DFT results

r2SCAN meta-GGA predicts that tetragonal Sb2PBi (space group I-42d, no. 122) has a D_calc of 7.552 g cm⁻³, a mean NN distance of 2.914 Å, a lattice parameter along the a axis of 8.267 Å, a unit cell dimension c of 6.222 Å and a ⟨d_NN⟩ (Sb site, 4-fold coordination) of 3.002 Å.
r2SCAN meta-GGA predicts that orthorhombic Ni5PdCo6 (space group Immm, no. 71) has a D_calc of 9.420 g cm⁻³, a mean NN distance of 2.438 Å, a lattice parameter along the a axis of 3.462 Å, a length of lattice vector b of 7.320 Å, a unit cell dimension c of 10.48 Å and a ⟨d_NN⟩ (Pd site, 12-fold coordination) of 2.549 Å.
HSE06 hybrid DFT predicts that monoclinic ordered Mg0.25Zn0.75Se (space group Pm, no. 6) has a D_calc of 4.644 g cm⁻³ and a mean NN distance of 2.478 Å.
HSE06 hybrid DFT gives orthorhombic Cu2BeSiS4 (space group Aem2, no. 39) a D_calc of 3.600 g cm⁻³, a mean NN distance of 2.150 Å, a lattice parameter along the a axis of 7.354 Å, a length of lattice vector b of 7.304 Å and a unit cell dimension c of 10.04 Å.
r2SCAN meta-GGA gives tetragonal CuNb2 (space group I4/mcm, no. 140) a D_calc of 8.624 g cm⁻³, a mean NN distance of 2.588 Å, a lattice parameter along the a axis of 6.302 Å, a unit cell dimension c of 4.836 Å and a ⟨d_NN⟩ (Cu site, 10-fold coordination) of 2.622 Å.
DFT (PBEsol) gives Hf4Fe3Rh (space group P4/mmm) a D_calc of 13.26 g cm⁻³, a mean NN distance of 2.693 Å, a lattice parameter along the a axis of 3.130 Å, a unit cell dimension c of 12.58 Å and a ⟨d_NN⟩ (Rh site, 14-fold coordination) of 2.934 Å.
r2SCAN meta-GGA gives cubic HfLa (space group Pm-3m, no. 221) a D_calc of 9.424 g cm⁻³, a mean NN distance of 3.312 Å, a lattice parameter along the a axis of 3.824 Å and a ⟨d_NN⟩ (Hf site, 8-fold coordination) of 3.312 Å.
DFT (PBEsol) predicts that tetragonal Sn2CuV (space group P4/mmm, no. 123) (remark: not the ground state; doubtful) has a D_calc of 8.452 g cm⁻³, a mean NN distance of 2.829 Å, a lattice parameter along the a axis of 4.783 Å, a unit cell dimension c of 3.022 Å and a ⟨d_NN⟩ (Sn site, 12-fold coordination) of 2.953 Å.